First-principles data

CrSnO$_{4}$ (C2/m) by r2SCAN+U => formation energy -1.94 eV/atom
ZnBe$_{2}$Cl$_{6}$ (P$\bar{4}$n2) by GGA-PBE => formation energy -1.37 eV/atom
CuHgSBr (Pmma) by r2SCAN+rVV10 => formation energy -0.36 eV/atom
CdZnCl$_{4}$ (Imma) by r2SCAN+rVV10 => magnetic moment per atom 0.00 μB/atom